Calculations on W6Mo (space group R-3) with r²SCAN yield a ΔE_f of 0.00 eV atom⁻¹.